Calculated properties

We ran DFT-r2SCAN on a Zn atom (bonded to 4 O; 2.95 Å from the defect) at an O vacancy (charge +2; the missing O was bonded to 1 In, 1 Ga and 1 Zn; nearest metals In at 2.1 Å, Zn at 2.2 Å, Ga at 2.4 Å, Zn at 2.9 Å and Zn at 3.0 Å) in amorphous InGaZnO4 (a-InGaZnO4) (remark: not checked against measurements; a learned potential made the glass; without the cell's charged background, about 0.2 eV higher per unit of positive charge; with the core hole its sign may differ) and found that its initial-state Zn 1s core-level binding energy shift relative to the Zn average in the defect-free film is 0.10 eV and its Zn 1s BE shift (initial state only, same atom, defective minus pristine) is 0.13 eV.